Simulation summary

r2SCAN+rVV10 predicts that α-tin selenide (#62) has a crystallographic density Dx of 6.04 g/cc, a decomposition energy (negative if stable) of -91 meV atom⁻¹ and a cohesive energy of 3.56 eV per atom. Experiment gives it a density of 6.179 g/cm³ (273 K) and a cohesive energy of 619 kJ/mol (heats of formation).

the study of adsorption in HSE06+D4 (starting from r2SCAN's structures) gives the (0001) surface of Nb4AlSnC2 (P-6m2) an O adsorption energy (HSE06+D4) of -2.85 eV.

hybrid DFT (HSE06) predicts that Hf₂₄O₆₄PbSi₇ (#111) has a calculated band gap with SOC of 4.81 eV.

DFT (r2SCAN) predicts that N₃₂NiTa₁₅Zn₈ (#5) has a net magnetic moment μ of 0.00 μ_B/atom.

r2SCAN+rVV10 predicts that α-BaCu₂Se₂ has a shear modulus G of 33 GPa and a Young modulus of 85 GPa.

an optimally tuned hybrid with spin-orbit coupling predicts that AgCuGa2O4 (P-6m2) has a calculated energy band gap of 2.15 eV.

G0W0@r2SCAN (with r2SCAN's spin-orbit coupling added) gives CuAu-ordered AsGa₂P a minimum vertical band gap from one-shot GW with spin-orbit coupling of 2.02 eV and a calculated offset of the smallest direct gap above the band gap in G0W0 with SOC of 0.05 eV.

DFT (r2SCAN) predicts that Liᵢ in CO₃Zr₈ (#12) has a binding energy (BE) of one additional Li atom of -2.21 eV, a single-Li insertion potential of -2.21 V, a volume change on inserting one Li atom of 10.2 Å3 and a change in total magnetic moment of the cell on adding one Li atom of 0.00 μB.